First-principles data

Compound  Symmetry  System  Method  Remark  Result
sinoite (disilicon dinitride oxide)  -  S atom occupying a N lattice site  r²SCAN with HSE06 band edges  -  (−1/+1) charge transition level above the VBM 4.64 eV; (−1/+1) charge transition level below the CBM 1.96 eV; (−2/−1) charge transition level above the VBM 5.58 eV; (−2/−1) charge transition level below the CBM 1.02 eV; (−3/−2) charge transition level above the VBM 5.72 eV; (−3/−2) charge transition level below the CBM 0.88 eV
ZnP2S6  C2/c  As on S's site, site 8f at 0.15 0.44 0.58  r²SCAN with HSE06 band edges  -  (0/+1) charge transition level above the VBM 0.62 eV; (0/+1) charge transition level below the CBM 2.42 eV; (−1/0) charge transition level above the VBM 1.49 eV; (−1/0) charge transition level below the CBM 1.56 eV
La₄SiO₈  No. 62  F atom occupying an O lattice site, crystallographic site 8d, x/a = 0.0, y/b = 0.51, z/c = 0.26  r²SCAN with HSE06 band edges  -  (0/+1) charge transition level above the VBM 4.88 eV; (0/+1) charge transition level below the CBM 0.82 eV; (−1/0) charge transition level above the VBM 5.22 eV; (−1/0) charge transition level below the CBM 0.48 eV
Ca₃Al₂As₄  No. 15  As vacancy, 8f site at (0.15, 0.09, 0.94)  r²SCAN with HSE06 band edges  further charges may be stable  (−3/−2) charge transition level above the VBM 1.66 eV; (−3/−2) charge transition level below the CBM 0.07 eV
elemental silicon  -  defect pair of a P substitutional and a C substitutional  HSE06  -  (0/+1) charge transition level above the VBM 0.63 eV; (0/+1) charge transition level below the CBM 0.51 eV; (−1/0) charge transition level above the VBM 0.86 eV; (−1/0) charge transition level below the CBM 0.28 eV
Ba₂GeSb₄S₁₀  No. 135  N atom occupying a S lattice site, 16i position, fractional coordinates 0.02, 0.15, 0.35  r²SCAN+rVV10 with HSE06 band edges  further charges may be stable  (−1/+1) charge transition level above the VBM 0.36 eV; (−1/+1) charge transition level below the CBM 1.50 eV
GeSiS₃  No. 14  Al atom occupying a Si lattice site  HSE06  further charges may be stable  (−1/0) charge transition level above the VBM 0.44 eV; (−1/0) charge transition level below the CBM 2.46 eV
Sr₂Bi₂O₂S₃  No. 12  H at an interstitial site  r²SCAN with HSE06 band edges  -  (−1/+1) charge transition level above the VBM 1.69 eV; (−1/+1) charge transition level below the CBM 0.38 eV